RuPt [P4/mmm], sheared by +1.12% between the [001] and [100] axes by PBEsol -> DOS near EF (about ±0.2 eV) 1.334 states/eV per atom, ⟨vF⟩ 4.851 10⁵ m/s, E_strain 1.304 meV per atom, shear stress τ 2.582 GPa
PtCo2PdNi4 [Pmmm], +0.5% [100] uniaxial strain by r2SCAN (remark: doubtful: the cells may be in different spin or electronic states, so their differences needn't come from the stated change) -> DOS near EF (about ±0.2 eV) 1.038 states/eV per atom, spin polarization P close to the Fermi level -75.06 %, largest local spin magnetic moment μ_spin 2.070 μ_B
Cs2LiMnCl6 [Fm-3m] by SevenNet-l3i5 (machine-learned potential) -> ΔEf -1.63 eV atom⁻¹
Ag2CoSnS4 [I-4] by mBEEF -> net spin moment 0.00 μ_B/atom
Sn5CdTe6 [C2/m] by PET-OMat-S (machine-learned potential) -> ΔEf -0.30 eV atom⁻¹
La5ScAs6 [C2/m] by optB88-vdW -> DOS near EF (about ±0.4 eV) 0.162 states/eV per atom
B2Sc3N4P [I-4m2] by PET-OMAD-S (machine-learned potential) -> min. optical phonon freq. at Γ (imag. as negative) -328.4 cm⁻¹
RbZn2I5 [C2] by TASK -> hole effective mass mh* harmonically averaged over directions 1.341 mₑ
Li7Al [P-1] by PBEsol -> V/N 18.0 A^3/atom
Co2Ag3Cu2 [C2/m] by MACE-MPA-0 (machine-learned potential) -> V/N 14.5 A^3/atom
Mo7Co6 [R-3m], +4.5% uniaxial strain along [1-100] by r2SCAN+SOC -> DOS near EF (about ±0.4 eV) 0.987 states/eV per atom
CoNi2Rh3Al6 [Pm] by HSE06 -> ΔEf -1.01 eV atom⁻¹
CsRb3Cd4O2S4 [P1], on the lattice of CsRb3Cd4O2Se4 by GW (G0W0 from r2SCAN) -> calculated band-gap energy 2.70 eV
Hf2NbAl [Cmcm] by MN12-SX -> calculated band-gap energy 0.00 eV
MnIr4Ge6 [I-42m] by r2SCAN (remark: not the ground state) -> elastic tensor component C13 109.4 GPa, elastic tensor component C33 287.9 GPa, elastic tensor component C44 80.42 GPa, largest local spin magnetic moment μ_spin 4.545 μ_B, polycrystalline Poisson's ratio ν (Hill average) 0.305, speed of sound (longitudinal, polycrystalline) 4.941 km/s
Sr4Zr3O10 [I4/mmm], +3% [100] uniaxial strain by r2SCAN -> calculated Eg (direct) 3.920 eV
WNbSi4C6 [P3m1] by SevenNet-0 (machine-learned potential) -> bulk modulus B0 208 GPa
In2Al2NAs3 [Pmm2], in the unit cell of In2Al2NP3 by r2SCAN -> calculated band-gap energy 0.00 eV
Rb3SF [Pm-3m] by GW (G0W0 from r2SCAN) -> calculated band-gap energy 4.07 eV
CsMnSb [P4/nmm] by PET-OMat-S (machine-learned potential) -> V/N 35.7 A^3/atom
Sr2Pd4As3Pb [P-4m2], -2.25% biaxial strain in the (110) plane by MACE-MPA-0 (machine-learned potential) -> E_strain 6.176 meV per atom, mean in-plane stress σ∥ (positive = tensile) -2.022 GPa
CsNaMgPb [Ama2], -0.75% [001] uniaxial strain by r2SCAN (remark: doubtful: the average over energy may be far from the value at the Fermi level itself, and can even change the other way) -> DOS near EF (about ±0.2 eV) 0.281 states/eV per atom
Ba3SrGe2O6 [P-3m1] by rev-vdW-DF2 -> CBM effective mass 0.73 mₑ
LiCa2AgCl6 [R3] by vdW-DF -> V/N 26.5 A^3/atom